DFT results

[LAK ΔSCF on r²SCAN geometries] amorphous InGaZnO4 of low density (4.75 g/cm³), In atom (with a share of the trapped electrons; neighbours O at 2.04, 2.19, 2.32 and 2.40 Å; nearest metal In at 2.90 Å; 5.04 Å from the defect) at an O vacancy holding one H (charge -1; as H on metal; the missing O was bonded to 3 In; nearest metals In at 2.0 Å, In at 2.2 Å, In at 2.3 Å, Ga at 3.2 Å and Zn at 3.6 Å) (remark: not checked against measurements; a learned potential made the glass; it may ionize in a larger cell; metals trap two of the electrons, and in HSE06 such forms are almost never as stable as charge +1; without the cell's charged background, about 0.2 eV higher per unit of positive charge): ΔE_B(In 3d) with respect to the pristine-film In average = -1.08 eV